Simulation summary

| formula | system | functional | remark | O-vacancy filling reaction energy vs. ½F2 (q_empty = 0, q_filled = +1, E_F at CBM, favorable below zero) [eV] | O-vacancy filling reaction energy vs. ½F2 (q_empty = +2, q_filled = +1, E_F at CBM, favorable below zero) [eV] |
|---|---|---|---|---|---|
| fluorine substituting for oxygen in amorphous InGaZnO4 with a low density of 4.75 g/cm³ | oxygen position formerly bound to one gallium (1.82 Å) and two indium atoms (2.15, 2.16 Å) | HISS | a learned potential made the glass; not checked against measurements; one site in one model | -4.25 | -5.48 |